Calculated properties

Mg2RhIn3 [Pmma], neutral O interstitial, 24-atom cell, from the pure elements; MACE-MPA-0 (machine-learned potential); formation enthalpy -2.15 eV
Rb2GeClBr3 [Immm]; optB88-vdW; cell volume per atom 35.1 Å3/atom